A two-dimensional structure of ReSSe was studied in DFT-PBEsol (remark: doubtful), where its work function Φ equals 4.3 eV.

Within DFT-PBE, a two-dimensional structure of MoSe₄V (on the lattice of WMoSe4) is found to have a work function Φ of 5.4 eV.

Within DFT-PBEsol, a sheet of Zr2WHfSe8 is found to have a work function Φ of 5.1 eV.

A sheet of VSnSe4 (-2% uniaxial strain in its plane, at right angles to a shortest lattice vector) was studied in DFT-PBE, where its work function Φ equals 5.3 eV.

A two-dimensional structure of S₂SeTeTi₂ was studied in DFT (r2SCAN) (remark: doubtful), where its work function Φ equals 5.0 eV.

Within DFT (r2SCAN), a two-dimensional structure of NbS₈W₃ (+2.4% uniaxial strain along a shortest lattice vector, other dimensions held) is found to have a work function Φ of 5.9 eV.

Within DFT (LDA), a sheet of TaSe2 (+1.5% uniaxial strain along a shortest lattice vector) is found to have a work function Φ of 5.7 eV.

A two-dimensional structure of AlGa₂Sb₃Te₉ was studied in DFT-PBEsol (remark: doubtful), where its work function Φ equals 5.0 eV.

A two-dimensional structure of iron(II) sulfide was studied in DFT-PBEsol (remark: doubtful: the cells may be in different spin or electronic states, so their differences needn't come from the stated change), where its work function Φ equals 4.9 eV.

Within revPBE, a sheet of VZrSe4 (+3.6% biaxial strain in its plane) is found to have a work function Φ of 5.7 eV.

A sheet of SbAlSe2Te was studied in DFT-PBEsol, where its work function Φ equals 5.2 eV.

Within DFT (r2SCAN), a sheet of C (-0.8% biaxial strain in its plane) (remark: doubtful) is found to have a work function Φ of 4.2 eV.

Within DFT-PBEsol, a two-dimensional structure of iron(II) bromide is found to have a work function Φ of 5.1 eV.

Within DFT-PBEsol, a two-dimensional structure of MoNbS₄ (+3% uniaxial strain in its plane, at right angles to a shortest lattice vector) is found to have a work function Φ of 6.1 eV.

A two-dimensional structure of NbSe₄Sn (on the lattice of NbSnS4) was studied in DFT-PBE, where its work function Φ equals 5.2 eV.

Within DFT-PBE, a two-dimensional structure of S₃SeWZr (on the lattice of WMoS3Se) (remark: doubtful) is found to have a work function Φ of 5.6 eV.

Within DFT-PBEsol, a two-dimensional structure of SSe₃VW (on the lattice of WMoSSe3) (remark: doubtful) is found to have a work function Φ of 5.3 eV.

Within HSE03, a sheet of WPtSe4 (remark: doubtful: this k-mesh is coarse for a metal) is found to have a work function Φ of 5.0 eV.

Within DFT-PBE, a two-dimensional structure of HgS₃Si (remark: doubtful) is found to have a work function Φ of 5.1 eV.

Within DFT (r2SCAN), a two-dimensional structure of Nb₂S₃Se (+2.4% biaxial strain in its plane) (remark: doubtful) is found to have a work function Φ of 6.1 eV.

A two-dimensional structure of Cd₂FeO₆ was studied in DFT (r2SCAN) (remark: doubtful), where its work function Φ equals 7.9 eV.

A two-dimensional structure of Br₆FeV (+0.8% biaxial strain in its plane) was studied in DFT-PBEsol (remark: not the ground state), where its work function Φ equals 5.8 eV.

Within DFT (LDA), a two-dimensional structure of HfSe₄V is found to have a work function Φ of 5.6 eV.

A two-dimensional structure of zinc aluminum selenide was studied in DFT-PBEsol (remark: doubtful), where its work function Φ equals 3.3 eV.

Within DFT-PBE, a two-dimensional structure of InNbS₃ (remark: doubtful) is found to have a work function Φ of 4.3 eV.

Within hybrid DFT (HSE06), a two-dimensional structure of AsNbTe₄ (remark: doubtful: this k-mesh is coarse for a metal) is found to have a work function Φ of 4.7 eV.

A two-dimensional structure of MoS₆TaW (+2.4% biaxial strain in its plane) was studied in r2SCAN+SOC, where its work function Φ equals 5.9 eV.

A two-dimensional structure of hafnium ditelluride was studied in DFT-PBE, where its work function Φ equals 4.8 eV.

Within r2SCAN+SOC, a two-dimensional structure of MoS₁₀Ta₄ is found to have a work function Φ of 6.0 eV.

A two-dimensional structure of HfSSe₃Ta was studied in DFT (r2SCAN) (remark: doubtful), where its work function Φ equals 5.0 eV.

A two-dimensional structure of HfTe₄Ti was studied in DFT-PBEsol, where its work function Φ equals 4.8 eV.

Within DFT-PBEsol, a two-dimensional structure of HfSn₂Te₈Zr (-0.75% biaxial strain in its plane) is found to have a work function Φ of 5.0 eV.